r²SCAN+rVV10 gives a disordered solid solution of Sn$_{x}$Mo$_{1-x}$S$_{2}$ (x = 0.762) (space group P-3m1, no. 164) a mean sizes of spin moments in atomic spheres (Mo) of 0.47 μB.

r2SCAN gives a disordered solid solution of Cr$_{x}$Zr$_{1-x}$N (x = 0.25) (space group Fm-3m, no. 225) a mean sizes of spin moments in atomic spheres (Cr) of 2.51 μB.